Within r2SCAN+rVV10, the Mo_3 cluster on α-cristobalite SiO2(101) with 4.9 Si-CH3 groups per nm² (lowest-energy 3D or upright configuration) is found to have a r_min(Mo-Mo) within the cluster of 2.15 Å, a shortest adsorbate–H(surface) distance of 2.34 Å, a sum of the Bader charges of the cluster atoms of 0.22 e, a μ_spin(cluster), Hirshfeld of 1.7 μ_B and an adhesion energy of the cluster to the support, without cluster relaxation energy (positive = attractive) of 1.03 eV. An O atom (bonded to 1 In and 2 Zn at 1.89 to 2.07 Å) in InGaZnO4 (amorphous, quench rate = 270 K/ps) (undefected host, quenched structure no. 7) was studied in LAK on r2SCAN geometries (remark: such values missed their lab check; a learned potential made the glass), where its C_Q(¹⁷O) equals 3.51 MHz. Within HSE06 ΔSCF on r2SCAN+rVV10 geometries, a surface Hf atom (bonded to 6 O, and to F of the adsorbate; 1.3 Å below the adsorbate-free surface's top heavy atom; one of 2 alike) beside intact adsorbed WF6 on bare monoclinic HfO2(-111) (coverage 0.76 per nm²) (remark: its lab check passed, but had no case like this; at best metastable, as a reacted form is lower; less sure for a transition metal in a compound) is found to have a XPS chemical shift of Hf 4f7/2 from the substrate component of 0.18 eV. the reaction RuOF4(g) + 4/3 BH3(g) → Ru(s) + 4/3 BF3(g) + H2(g) + H2O(g) was studied in r2SCAN+rVV10//rev-vdW-DF2 (remark: this method missed its lab check, putting depositions too far uphill), where its reaction energy without zero-point or thermal corrections equals -10.60 eV, its reaction free energy at 200 °C with each gas at 1 bar equals -11.00 eV, its reaction free energy at 300 °C with each gas at 1 bar equals -11.10 eV and its reaction free energy at 400 °C with each gas at 1 bar equals -11.20 eV. Within r2SCAN on r2SCAN+rVV10 geometries, reacted C2H4 (turned into C2H5 (with H from the slab, on Si)) on H-terminated Si(100)-(2×1) (one H per dimer atom) (coverage = 0.85/nm2) (remark: other products may be lower) is found to have a ΔE_vac (adsorbate-covered minus adsorbate-free surface) of -0.21 eV.